Computed values

DD-PBE0 on HSE06 geometries gives the F_O-F_O associate in periclase (MgO) (charge +1, spin 1/2, about D2h symmetry, nucleus: F with 4 Mg at 2.03 to 2.19 Å, part of the defect, 2.4 Å from the atom with the most spin, mean of 2 alike) (remark: this charge is never the stable one) a Fermi contact hyperfine constant for ¹⁹F of 1681 MHz, a ¹⁹F axial hyperfine parameter (A∥ − a_iso)/2 of 55.2 MHz and a net spin within the atom's Voronoi cell of 0.105 electrons.
DD-PBE0 on HSE06 geometries gives F on O's site next to Y on Hf's site in HfZrO4 [Pc] (polar orthorhombic phase, Hf and Zr in alternate (001) planes, charge -1, spin 1/2, on the O site with 1 Hf and 2 Zr at a mean 2.11 Å, about C1 symmetry, nucleus: F with 2 Zr at 2.18 to 2.23 Å and 1 Y at 2.32 Å, part of the defect, 2.18 Å from the atom with the most spin) (remark: this charge is never the stable one) a Fermi contact hyperfine constant for ¹⁹F of -2.71 MHz, a ¹⁹F axial hyperfine parameter (A∥ − a_iso)/2 of 7.37 MHz and a net spin within the atom's Voronoi cell of 0.015 electrons.